According to r²SCAN, Zr7Sr2O16 in R-3 (absolute temperature 600 K) has a frequency below which heat is carried in 100 nm grains (50%) of 84 cm-1 and a frequency below which heat is carried in 100 nm grains (90%) of 198 cm-1.

According to r²SCAN, KInSe2O6 in Pnma (absolute temperature 300 K) has a frequency below which heat is carried in 100 nm grains (50%) of 45 cm-1 and a frequency below which heat is carried in 100 nm grains (90%) of 158 cm-1.

At the r2SCAN+U level, MnCoO3 in R-3 (absolute temperature 600 K) shows a frequency below which heat is carried in 100 nm grains (50%) of 112 cm-1 and a frequency below which heat is carried in 100 nm grains (90%) of 265 cm-1.

At the r²SCAN level, Zn3CdO4 in Pmn21 (absolute temperature 300 K) shows a frequency below which heat is carried in 100 nm grains (50%) of 83 cm-1 and a frequency below which heat is carried in 100 nm grains (90%) of 183 cm-1.

At the r2SCAN+rVV10 level, alphaII-VO5P (absolute temperature 600 K) shows a frequency below which heat is carried in 100 nm grains (50%) of 99 cm-1 and a frequency below which heat is carried in 100 nm grains (90%) of 425 cm-1.

At the r2SCAN+U level, MgMn2P2O8 in P-1 (absolute temperature 600 K) shows a frequency below which heat is carried in 100 nm grains (50%) of 76 cm-1 and a frequency below which heat is carried in 100 nm grains (90%) of 295 cm-1.

At the r2SCAN+U level, Sr2NiB2O6 in C2/m (absolute temperature 600 K) shows a frequency below which heat is carried in 100 nm grains (50%) of 78 cm-1 and a frequency below which heat is carried in 100 nm grains (90%) of 282 cm-1.

At the r2SCAN+rVV10 level, Au3Pr3Sb4 in I-43d (absolute temperature 600 K) shows a frequency below which heat is carried in 100 nm grains (50%) of 33 cm-1 and a frequency below which heat is carried in 100 nm grains (90%) of 72 cm-1.

At the r2SCAN+U level, ZnCoPO5H in P-1 (absolute temperature 300 K) shows a frequency below which heat is carried in 100 nm grains (50%) of 68 cm-1 and a frequency below which heat is carried in 100 nm grains (90%) of 173 cm-1.

According to r²SCAN, Na2YbGeO4 in I-42m (at 600 K) has a frequency below which heat is carried in 100 nm grains (50%) of 61 cm-1 and a frequency below which heat is carried in 100 nm grains (90%) of 179 cm-1.

According to r2SCAN+U, SnNiO3 in R3c (absolute temperature 300 K) has a frequency below which heat is carried in 100 nm grains (50%) of 104 cm-1 and a frequency below which heat is carried in 100 nm grains (90%) of 241 cm-1.

According to r2SCAN+U, Ga3FeLa4O12 in P-1 (absolute temperature 600 K) has a frequency below which heat is carried in 100 nm grains (50%) of 69 cm-1 and a frequency below which heat is carried in 100 nm grains (90%) of 369 cm-1.

According to r2SCAN+rVV10, MnCs2Se2 in Ibam (absolute temperature 300 K) has a frequency below which heat is carried in 100 nm grains (50%) of 30 cm-1 and a frequency below which heat is carried in 100 nm grains (90%) of 97 cm-1.

According to r²SCAN, Bi2HoO4Cl in P4/mmm (absolute temperature 300 K) has a frequency below which heat is carried in 100 nm grains (50%) of 74 cm-1 and a frequency below which heat is carried in 100 nm grains (90%) of 335 cm-1.